Computed values

CsNaPH (P3m1), Ge substituting for P, 11.1% Ge doping by DFT-r2SCAN (remark: doubtful) -> mean distance from the doped site to its nearest neighbour 1.615 Å
In2SnTeO8 (Cmmm), (010) surface, 3.5 Å film by r2SCAN+D3(BJ) -> surface energy 1.00 J/m²
Mg5TiIr6 (Immm), (001) surface, 6.5 Å film by DFT-PBEsol -> work function 4.40 eV
In5GaSe3S3 (P1), neutral Se-on-S antisite defect (site 3 of 3), 36-site supercell, all Δμ = 0 relative to the elemental phases by vdW-DF2 (remark: doubtful: it includes the strain energy of another functional's geometry) -> formation energy 0.38 eV
VCo5 (Cmmm), (100) surface, 8.7 Å film by DFT (LDA) (remark: doubtful) -> density of states within about 0.2 eV of the Fermi level 1.455 states/eV per atom, spin polarisation near the Fermi level -44.72 %, largest spin moment on one atom 1.498 μB
HfMo3 (Immm) by DFT-PBEsol -> density of states within about 0.4 eV of the Fermi level 0.666 states/eV per atom, shear modulus (Hill average) 88.72 GPa, Young's modulus (Hill average) 234.9 GPa, Poisson's ratio (Hill average) 0.324, longitudinal speed of sound in a polycrystal 5.369 km/s, transverse speed of sound in a polycrystal 2.739 km/s
Zr3Ir2RhGa3 (P-62m) by DFT-HSE06 (remark: doubtful: it includes the strain energy of another functional's geometry) -> formation energy -1.03 eV per atom
V4Pd5 (I4/mmm), (001) surface plane, 7.4 Å thick film by DFT-HSE06 -> work function 4.29 eV